First-principles data

Ta₂TiVC₄ (#10), biaxially strained by +2% in the (001) plane by PBE -> volume 10.7 Å³/atom